First-principles data

compound & space group & case & method & remark & conduction-band effective mass [m0] \\
\hline
monoclinic GaTe & C2/m & sheet, 1 layer & PBE+D3(BJ) & - & 0.31 \\
ZnCl2 & Pna21 & - & r²SCAN & - & 0.45 \\
Sr2PbHfO6 & Fm-3m & - & GGA-PBEsol & - & 0.32 \\
spinel MgIn2O4 & Fd-3m & - & r²SCAN & - & 0.28 \\
Sn2Ge2Se3S5 & - & atomically thin sheet & GGA-PBEsol & - & 0.37 \\
AlIn2Ga3P6 & Cm & - & GGA-PBEsol & doubtful & 0.13 \\
In3Al3AsP5 & Cm & - & GGA-PBEsol & doubtful & 0.22 \\
Pb9Cd3Se4S2Te6 & C2/m & - & GGA-PBEsol & doubtful & 0.17 \\
Sr2F3Cl & R3m & - & GLLB-SC & - & 0.54 \\
Na3Li3CdBr8 & C2/m & - & GGA-PBEsol & - & 0.37 \\
Be6ZnCdO8 & Imm2 & - & vdW-DF & - & 0.44 \\
24H-CdI2 & P3m1 & atomically thin sheet, 3-layer stack & r2SCAN+D3(BJ) & - & 0.49 \\
CdZnSe2 & P3m1 & - & revPBE+D3(BJ) & - & 0.08 \\
P-AuBr & - & atomically thin sheet, 4-layer stack & r2SCAN+D3(BJ) & doubtful & 0.67 \\
ScAlSe3 & P3m1 & - & r2SCAN+D3(BJ) & - & 0.59 \\
CaCdSi2O6 & C2/c & - & PW91 & - & 0.43 \\
Zr2SSe3 & Cm & sheet, 2 layers & rev-vdW-DF2 & - & 0.40 \\
MgCdSTe & Pmm2 & - & GGA-PBEsol & - & 0.16 \\
Zn6Se2STe3 & P31m & - & AM05 & - & 0.10 \\
HfGeSi4N8 & Pm & - & GFN1-xTB (tight binding) & doubtful & 7.45 \\
Sb2SeSI2 & Pmc21 & - & PBE+D3 & - & 0.32 \\
orthorhombic GeS & - & atomically thin sheet, 1 layer thick & DFT-LDA & - & 0.26 \\
Ba2SrCaTi4O12 & I4/mmm & - & GGA-PBEsol & - & 0.54 \\
In3Al2P5 & Imm2 & - & DFT-LDA & - & 0.35 \\
Mg2CdZnO4 & Pm & - & DFT-LDA & - & 0.25 \\
matlockite-type SrFCl & P4/nmm & - & PBE+D3 & - & 0.57 \\
BaPbSn2O6 & Fm-3m & - & GGA-PBEsol & - & 0.20 \\
Sn2SSe3 & Cm & atomically thin sheet, 1 layer thick & TPSS & doubtful & 0.32 \\
Cd3Ga2GeO8 & Cm & - & r²SCAN & - & 0.22 \\
Cs2Pb2Cl3Br3 & Amm2 & - & PW91 & - & 0.25 \\
ScZnInO4 & R3m & - & DFT-LDA & - & 0.25 \\
ScGeBiTe4 & R3m & atomically thin sheet, 1 layer thick & r2SCAN+rVV10 & - & 0.53 \\